| Formula | Symmetry | Theory | F_vib(50 K) [meV/atom] | F_vib(100 K) [meV/atom] | F_vib(200 K) [meV/atom] | F_vib(298 K) [meV/atom] | F_vib(600 K) [meV/atom] | F_vib(1000 K) [meV/atom] |
|---|---|---|---|---|---|---|---|---|
| rhombohedral BaMo2NiO8 | R-3, no. 148 | r²SCAN+U | 67 | 65 | 52 | 32 | -66 | -250 |
| trigonal In2S | P31m, no. 157 | r²SCAN+rVV10 | 17 | 8 | -24 | -68 | -246 | -543 |
| trigonal GaO6TeY | P-31c, no. 163 | r2SCAN meta-GGA | 72 | 71 | 63 | 49 | -31 | -191 |
| rhombohedral CsLaS2 | R-3m, no. 166 | r²SCAN+rVV10 | 25 | 19 | -5 | -41 | -194 | -456 |
| BaTa2O6 | P-31m | r2SCAN meta-GGA | 64 | 61 | 48 | 28 | -70 | -256 |
| orthorhombic BaO5Sm2Zn | Pnma, no. 62 | r2SCAN meta-GGA | 49 | 46 | 33 | 11 | -97 | -297 |
| LaFe3(BO3)4 | R32 | r²SCAN+U | 96 | 95 | 88 | 76 | 5 | -138 |
| tetragonal Br6Rb2Te | - | r²SCAN+rVV10 | 13 | 2 | -34 | -83 | -277 | -593 |